First-principles data

Task: estimate the DFT-r2SCAN result for the Nb3V (110) surface in Fm-3m, cubic (film thickness 6.8 Å).
Answer: average nearest-neighbor distance 2.732 Å, vertical distance between the film's topmost and bottommost nuclei 4.507 Å and minimum atomic pair distance r_min 2.662 Å